Lu2RuAl [P4/mmm, #123]
functional: r²SCAN, quasi-harmonic to first order
average linear CTE at 300 K (r2SCAN): 9.2 10⁻⁶/K
mean linear CTE (300–1000 K, r2SCAN): 9.6 10⁻⁶/K
thermodynamic Gruneisen parameter γ_th at T = 300 K from the r2SCAN meta-GGA: 1.30
constant-volume thermal pressure coefficient at 300 K from the r2SCAN functional: 2.58 MPa/K
axial thermal expansivity along a at T = 300 K from r²SCAN: 6.7 10⁻⁶/K
α_b (300 K, r2SCAN): 6.7 10⁻⁶/K

La15AgO24 [I4/m], (101) surface
functional: r²SCAN
remark: may be polar
γ_surf: 1.1 J m-2

Cu4CoIn3Te8 [P-4, #81]
functional: revTPSS
remark: the magnetic order is undecided
magnetic moment per atom: 0.1 μB/atom

RbGdO2 [R-3m, #166]
functional: r²SCAN
magnetic moment per atom: 0.0 μB/atom

PtGa [Pnma], (001) surface
functional: r²SCAN
r²SCAN ΔE_ads(H): -0.16 eV
r²SCAN ΔE_ads(S): -0.15 eV
difference in adsorption energies (H minus S) at the r²SCAN level: -0.01 eV

SrBePF [P4/nmm, #129]
functional: HSE06
formation energy from the elements: -2.0 eV/atom

Zn2TeS [Cm, #8]
functional: HSE06 with spin-orbit coupling where it matters, at 300 K
HSE06 hole DOS mass: 0.68 m_e

TlAgZn2Se4 [I-42m, #121]
functional: HSE06
theoretical energy band gap: 0.9 eV